Calculated properties

Within GGA-PBEsol, a neutral cadmium monovacancy in Cd3MgO6Zn2 (R3) (relative to the pure elements, supercell of 24 atoms) is found to have a defect formation enthalpy ΔH_f of 4.92 eV. A neutral tantalum monovacancy in Ir4Mg3Ta (P4/mmm) (relative to the pure elements, supercell of 32 atoms) was studied in GGA-PBEsol, where its defect formation enthalpy ΔH_f equals 5.85 eV. A neutral Te vacancy (next to 2 La and 4 Sr) in SrLa4Te5 (I4/mmm) (30-atom cell, from the pure elements) was studied in N12 (remark: doubtful: it includes the strain energy of another functional's geometry), where its defect formation enthalpy ΔH_f equals 3.68 eV. The neutral aluminum self-interstitial in Al3In4P7 (R3m) (relative to the pure elements, supercell of 42 atoms) was studied in LDA (remark: doubtful: it includes the strain energy of another functional's geometry), where its defect formation enthalpy ΔH_f equals 2.55 eV. Within r²SCAN, the neutral niobium self-interstitial in AlLu2NbO7 (Cm) (relative to the pure elements, supercell of 33 atoms) is found to have a defect formation enthalpy ΔH_f of 4.03 eV. Within HSE, a neutral lanthanum monovacancy in La2MnNZn (P4/mmm) (relative to the pure elements, supercell of 30 atoms) (remark: doubtful: it includes the strain energy of another functional's geometry) is found to have a defect formation enthalpy ΔH_f of 3.17 eV. A neutral boron monovacancy (site 2 of 2) in B6CaCr2 (Immm) (relative to the pure elements, supercell of 27 atoms) was studied in r²SCAN+rVV10 (remark: doubtful: it includes the strain energy of another functional's geometry), where its defect formation enthalpy ΔH_f equals 2.51 eV. Within r²SCAN, a neutral hydrogen interstitial defect in AsLa4Te7 (P-4m2) (relative to the pure elements, supercell of 24 atoms) is found to have a defect formation enthalpy ΔH_f of 1.37 eV. Within SevenNet-l3i5 (machine-learned potential), a neutral F vacancy in Li2TiF6 (P-31m) (27-atom cell, from the pure elements) is found to have a defect formation enthalpy ΔH_f of 4.65 eV. Within MACE-MPA-0 (machine-learned potential), neutral antisite gold on the silver sublattice in Ag2Au3Bi3 (P63/mcm) (relative to the pure elements, supercell of 32 atoms) is found to have a defect formation enthalpy ΔH_f of 0.03 eV. A neutral platinum monovacancy (next to 2 Mg, 8 Pt and 2 Sn) in MgPt6Sn (P4/mmm) (relative to the pure elements, supercell of 32 atoms) was studied in mBEEF (remark: doubtful: it includes the strain energy of another functional's geometry), where its defect formation enthalpy ΔH_f equals 1.58 eV. A neutral K interstitial in K2Li2PbO4 (C2/m) (27-atom cell, from the pure elements) was studied in r²SCAN+rVV10, where its defect formation enthalpy ΔH_f equals 1.87 eV. Within GGA-PBEsol, a neutral aluminum monovacancy in AlAsGeSr2 (P-1) (relative to the pure elements, supercell of 30 atoms) is found to have a defect formation enthalpy ΔH_f of 0.93 eV. Within r²SCAN, a neutral lutetium monovacancy (site 1 of 2) in Lu2Te3 (Fddd) (40-site supercell, μ_Te at the Te-rich limit) (remark: doubtful) is found to have a defect formation enthalpy ΔH_f of 2.31 eV. Within SG4, a neutral nitrogen interstitial defect in GeMo3Nb3Sn (R3) (relative to the pure elements, supercell of 32 atoms) (remark: doubtful: it includes the strain energy of another functional's geometry) is found to have a defect formation enthalpy ΔH_f of 0.34 eV. A neutral S-on-Se antisite in Pb7S5Se2 (I4/mmm) (28-atom cell, from the pure elements) was studied in HSE (remark: doubtful: it includes the strain energy of another functional's geometry), where its defect formation enthalpy ΔH_f equals 0.06 eV. The neutral oxygen self-interstitial in Fe2O7P2 (P21/c) (relative to the pure elements, supercell of 44 atoms) was studied in r²SCAN, where its defect formation enthalpy ΔH_f equals -0.31 eV. A neutral germanium monovacancy (site 4 of 4) in Ge2Si (C2) (24-site supercell, μ_Si at the Si-rich limit) was studied in WC (remark: doubtful: it includes the strain energy of another functional's geometry), where its defect formation enthalpy ΔH_f equals 2.62 eV. Within HSE, neutral antisite magnesium on the gold sublattice in AuMgSc2 (P4/mmm) (relative to the pure elements, supercell of 32 atoms) (remark: doubtful: it includes the strain energy of another functional's geometry) is found to have a defect formation enthalpy ΔH_f of 1.88 eV. Within r²SCAN, the neutral tellurium self-interstitial in AsAuTe4 (C2/m) (relative to the pure elements, supercell of 36 atoms) is found to have a defect formation enthalpy ΔH_f of 2.12 eV. Within GGA-PBEsol, a neutral tellurium monovacancy (site 3 of 7) in CdSeTe7Zn7 (Pm) (relative to the pure elements, supercell of 32 atoms) is found to have a defect formation enthalpy ΔH_f of 3.09 eV. A neutral tungsten monovacancy in Ru3Si2W (P4/mmm) (relative to the pure elements, supercell of 24 atoms) was studied in BLYP (remark: doubtful: it includes the strain energy of another functional's geometry), where its defect formation enthalpy ΔH_f equals 1.59 eV. A neutral B-on-P antisite (site 2 of 2) in B2NP (R3m) (32-atom cell, from the pure elements) was studied in HSE (remark: doubtful: it includes the strain energy of another functional's geometry), where its defect formation enthalpy ΔH_f equals 1.64 eV. A neutral tin monovacancy (4-fold site) in AsPd4Sn3Sr2 (P-4m2) (relative to the pure elements, supercell of 30 atoms) was studied in r²SCAN, where its defect formation enthalpy ΔH_f equals 0.61 eV. Within SG4, a neutral Li interstitial in In6GaP4As3 (Cm) (28-atom cell, from the pure elements) (remark: doubtful: it includes the strain energy of another functional's geometry) is found to have a defect formation enthalpy ΔH_f of -0.15 eV. Within r²SCAN+rVV10, a neutral O vacancy (site 2 of 2) in ScZn2BiO6 (R3) (40-atom cell, from the pure elements) is found to have a defect formation enthalpy ΔH_f of 2.80 eV. Neutral antisite zinc on the bismuth sublattice in BiGaZn (F-43m) (relative to the pure elements, supercell of 24 atoms) was studied in HSE (remark: doubtful: it includes the strain energy of another functional's geometry), where its defect formation enthalpy ΔH_f equals 0.90 eV. Within GGA-PBEsol, a neutral palladium monovacancy (next to 5 Ga, 2 Ge and 6 Pd) in Ga3GePd4 (R3) (relative to the pure elements, supercell of 32 atoms) is found to have a defect formation enthalpy ΔH_f of 1.59 eV. Within GGA-PBEsol, neutral antisite nitrogen on the carbon sublattice in CHf2N5Nb4 (P3m1) (relative to the pure elements, supercell of 48 atoms) is found to have a defect formation enthalpy ΔH_f of -1.81 eV. Within r²SCAN, a neutral nitrogen monovacancy (next to 1 Mo, 2 Ti and 3 Zr) in Mo2N6TiZr3 (P-1) (relative to the pure elements, supercell of 36 atoms) is found to have a defect formation enthalpy ΔH_f of 3.64 eV. A neutral Cu-on-Nb antisite in NbPd6Cu (P4/mmm) (32-atom cell, from the pure elements) was studied in N12 (remark: doubtful: it includes the strain energy of another functional's geometry), where its defect formation enthalpy ΔH_f equals 1.91 eV. Neutral antisite germanium on the tin sublattice (site 2 of 3) in Ge2Sn3 (I-4m2) (30-site supercell, μ_Sn at the Sn-rich limit) was studied in PET-OMat-S (machine-learned potential), where its defect formation enthalpy ΔH_f equals -0.05 eV.